| crystal | case | method | remark | out-of-plane IR intensity per cell [km/mol] |
|---|---|---|---|---|
| α-cristobalite SiO2(101) slab bearing 4.9 single silanols (≡Si-OH) per square nanometer of surface | band of the O-H stretch of weakly hydrogen-bonded OH bonded to Si (the lower in wavenumber of 2 such; one mode per cell) at the reacting site before the step O-HfI3* + H2S → O-HfI2(SH)* + HI (earlier: HfI4 binds at O-H and loses I as HI), 1.6 nm² per periodic cell | r2SCAN+rVV10 | not checked against measurements | 120 |